Sn4S5Se3 (Pm), Pm order with 33% unlike pairs; PBE+D3(BJ); atomic volume: 24 Å³/atom